Computed values

formula, symmetry, method, result
CaIn4Ni, Pmma, r²SCAN, closest Ni–In contact distance 2.54 angstrom; closest Ca–Ni contact distance 3.08 angstrom
Cu2NbNi9, P4/mmm, r²SCAN, closest Ni–Cu contact distance 2.46 angstrom; smallest nickel–nickel separation d_min 2.47 angstrom; closest Nb–Ni contact distance 2.52 angstrom